First-principles data

At the r2SCAN level, CsK2AsO4 (I-42m) shows a lattice constant a of 6.396 Å, a lattice constant c of 7.874 Å, a density of 3.609 g/cm³ and a mean distance to the nearest neighbour of 2.126 Å.
At the DD-RSH-CAM level, RbK2Cu3P2 (R-3m) shows a computed band gap of 2.65 eV.
At the revTPSS level, rhombohedral In$_3$SnGe$_2$Sb$_3$ (R3) (remark: doubtful: it includes the strain energy of another functional's geometry) shows a formation energy of 0.03 eV/atom.
At the MACE-MPA-0 (machine-learned potential) level, orthorhombic Ca$_2$CoNiIn$_4$ intermetallic (Amm2) (lattice parameters set to Ca$_2$NiAuIn$_4$ values) shows a lowest optical phonon at the zone centre (negative if imaginary) of 61.89 cm⁻¹.